Simulation summary

According to r2SCAN+rVV10, the etch step (*O)3ZrF + HF(g) → (*O)2ZrF2···*OH (HF adding across the Zr-O back bond; Zr in place of the reacting Si atom) on α-cristobalite SiO2(101) surface with 4.9 single silanols/nm² (simulation cell of 1.63 nm²) (remark: a lower adsorbed state, with the proton already passed, may exist) has a zero-point correction to the activation barrier (from the adsorbed state) of -0.03 eV and a zero-point correction to the adsorption energy before reaction of 0.05 eV.
At the DFT-LDA level, perovskite SrTiO3 with 1 Ba for Sr in 4 formula units ((001) film at -2% biaxial strain, space group Cmm2, pseudocubic axes a ≤ b, single domain at 0 K and fixed strain) (remark: the same calculation in r2SCAN+rVV10 missed its lab check; for one orientation of the dopants; the cell is polar, so this may be a frozen ferroelectric's response; omits the quantum motion that keeps real SrTiO3 non-polar) shows a mean static permittivity of 87.5, a static permittivity normal to the film of 59.0, a static permittivity along a of 93.9, a static permittivity along b of 110 and a static permittivity along c of 59.0.
At the rev-vdW-DF2//PBE0-D3(BJ) level, the gas-phase reaction Ta(N(CH3)2)5 → TaH(N(CH3)2)4 + CH3NCH2 (remark: not checked against measurements) shows a reaction enthalpy at 298 K of 148.1 kJ/mol.
At the TASK level, N on O's site with added H near the interface of amorphous Al2O3 on bixbyite In2O3(001) (0.1 Å into the bixbyite In2O3 from interface 1) (remark: one site in one model; the passivant doesn't stay bonded at the defect; includes a wider rearrangement of the stack; the same calculation in HSE06 missed its lab check) shows a transition level above valence band of bixbyite In2O3 (+4/0) of 0.37 eV.
At the DFT-LDA level, the AbC/AcB structure of antiparallel (AP) bilayer PtSe2 (in-plane lattice strained +2% along both axes, site letters run upward, cations lowercase and anions uppercase) (remark: not checked against measurements) shows an interlayer spacing between the facing atomic planes of 2.593 Å, an electrostatic potential step (vacuum above minus below) of 104.9 mV, an interlayer shear mode of rigid layers of 20.2 cm-1, an interlayer breathing mode of rigid layers of 33.7 cm-1 and a mean electrostatic potential at the upper layer's atoms minus the lower's of 90.4 mV.
At the harmonic transition-state theory on r2SCAN+rVV10//rev-vdW-DF2 level, CH2NC(CH3)NCH* -> CH2NC(CH3)NC* + H* on δ-Ni2Si(100) with Ni termination, in the b < a < c setting (remark: the same calculation in rev-vdW-DF2 missed its lab check on barriers) shows a log10 of the forward rate constant in s⁻¹ (200 °C) of 8.2, a log10 of the forward rate constant in s⁻¹ (300 °C) of 9.2, a log10 of the forward rate constant in s⁻¹ (400 °C) of 9.8 and a log10 of the backward rate constant in s⁻¹ (300 °C, per site at unit coverages) of 9.8.
According to HSE06 at r2SCAN's lattice, the F_O-B_Mg associate in rock-salt MgO (charge +1, Cs symmetry, local vibrational mode: the highest of 3, mainly a stretch of O-B) (remark: its lab check passed, but had no case like this) has a harmonic wavenumber of 831 cm-1.
At the r2SCAN+rVV10 level, Hf0.5Zr0.5O2:Al (Pca2₁, 6.25% cation-site substitution, 1.56% of O sites vacant for charge balance) (all stresses relaxed to zero, one SQS model Hf15Zr15Al2O63, homogeneous (not domain-wall) switching with polar and spacer layers swapped) shows a volume per cation site (at the transition state) of 33.32 Å³ and a calculated band gap (at the transition state) of 4.2 eV.
According to rev-vdW-DF2, the band of the bend of OH bonded to two Al (the 4th highest in wavenumber of 4 such; 3 modes per cell) at the reacting site after the step O-H* + Hf(MeCp)2Me(OMe) → O-Hf(MeCp)2(OMe)* + CH4 on α-Al2O3(0001) (hydroxylated, bridging OH: 15.3 nm⁻²) (in-plane cell area of 1.4 nm²) (remark: not checked against measurements; the product may have lower forms; less sure, as it couples to atoms that were held) has an infrared intensity (per cell, field normal to the surface) of 13 km/mol.
At the HSE06 hybrid DFT level, Al9 Rh2 (P21/c) (r2SCAN-optimized geometry with lattice parameters a < b < c) shows a mean Fermi velocity of 6.96 ×10⁵ m/s.
At the HSE06 on r2SCAN geometries level, an O atom (bonded to 3 In and 1 Ga; 3.03 Å from the defect) at an O vacancy (charge 0; the missing O was bonded to 3 In and 1 Zn; nearest metals In at 1.9 Å, In at 2.2 Å, Zn at 2.3 Å, In at 2.3 Å and Zn at 3.2 Å) in amorphous InGaZnO_x (In/Ga/Zn molar ratio 4/2/3) (remark: such values missed their lab check; a learned potential made the glass; it may ionize in a larger cell) shows a quadrupole coupling C_Q of ¹⁷O of 2.41 MHz.
According to HISS, V_O + 2 H near the a-Al2O3/a-InGaZn4O7 interface (d_int = 0.2 Å (in a-InGaZn4O7, from interface #2)) (remark: one site in one model; a lower structure may be missing; the passivant doesn't stay bonded at the defect; includes a wider rearrangement of the stack; not checked against measurements) has a binding energy (positive if bound) relative to 2 free H atoms (Fermi level at the VBM of amorphous InGaZn4O7) of 11.53 eV and a binding energy (positive if bound) relative to 2 free H atoms (Fermi level at mid-gap of amorphous InGaZn4O7) of 8.14 eV.
According to r2SCAN meta-GGA, the Al_Zn defect in wurtzite ZnO (P63mc) (charge state +1) has a displacement of Al from the lattice site of 0.00 Å.
According to r2SCAN+rVV10, tetrakis(tert-butoxo)hafnium adsorbed on a full inhibitor layer of butylphosphonic acid (bound by BuPO3H2 → PC4H10O3* + ½ H2; 5.7 per nm²) on bare Ru(0001) (1.57 nm² cell) (remark: not checked against measurements; the reference layer relaxed to a lower form) has a molecular adsorption energy (negative if bound) of -0.78 eV.
According to optB88-vdW//rev-vdW-DF2, SiHI3 adspecies on the Si termination of C54 TiSi2(111) (remark: the same calculation in rev-vdW-DF2 missed its lab check on binding energies; some starts fell apart, so it may be short-lived) has a harmonic free energy of adsorption at 10 Pa (200 °C) of 0.59 eV, a harmonic free energy of adsorption at 10 Pa (300 °C) of 0.86 eV and a harmonic free energy of adsorption at 10 Pa (400 °C) of 1.12 eV.
At the ωB97M-V/C-PCM//B3LYP-D4 level, neutral Ge–Si bond hydrolysis in Ge(GeH3)2(OH)–SiH3 (SiGe cluster model) in water (3 additional explicit water molecules, pure water, direct pathway without an adduct, not the lowest path found) (remark: this method missed its lab check; rough, as a constrained structure stands in for a saddle; ωB97M-V's barriers for Ge and SiGe are far above those from measured etch rates) shows a Gibbs energy barrier at 25 °C (largest rise from the reactants or any minimum reached first) of 185.1 kJ/mol.